First-principles data

According to GFN1-xTB (tight binding), diamond cubic silicon has an incompressibility of 84 GPa. Measurements on it find a bulk modulus of 99 GPa (diamond).
According to SevenNet-l3i5+D3(BJ) (machine-learned potential), S8 Sn3 Zr1 (C2/m, no. 12) has an incompressibility of 39 GPa.
According to EAM (force field), Co3Au (Pm-3m) has an incompressibility of 174 GPa.
At the DFT-PBE level, ordered In0.5Al0.5As0.5Sb0.25P0.25 (Pm, no. 6) shows an incompressibility of 56 GPa.
According to EAM (force field), Co1 Ni3 Pd4 (R-3m, no. 166) has an incompressibility of 164 GPa.
At the rev-vdW-DF2 level, As1 Br1 Sn2 (Pmn21, no. 31) shows an incompressibility of 22 GPa.
According to DFT-PBE, ordered GaSb0.25P0.75 (P-43m, no. 215) has an incompressibility of 65 GPa.
At the GFN1-xTB (tight binding) level, ordered In0.2Ga0.8As0.8P0.2 (I-4, no. 82) shows an incompressibility of 62 GPa.
According to DFT-PBE, ordered Si0.5Ge2.5N4 (I-4, no. 82) has an incompressibility of 193 GPa.
At the GFN1-xTB (tight binding) level, ordered In0.1Ga0.1Al0.8P (Pm, no. 6) shows an incompressibility of 70 GPa.
At the Stillinger-Weber (force field) level, Cd2Zn2Te3Se (R3m) shows an incompressibility of 51 GPa.
According to PET-OMAD-S (machine-learned potential), Hf4CN3 (Pm-3m) has an incompressibility of 260 GPa.